Simulation summary

We ran r²SCAN on LaMgInGe2 [P3m1] and found that its volume is 25.2 Å³/atom. When La5ScIn6 [Immm] is calculated with r²SCAN, the nearest neighbours (Sc–In) is 3.12 Å and the nearest neighbours (La–In) is 3.30 Å. When AlMo4Se8 [F-43m] is calculated with HSE06, the sizes of the largest moments within atomic spheres (Mo) is 0.23 μB. We ran r²SCAN on Y2Zn2Se [R-3m] and found that its bulk modulus is 76 GPa.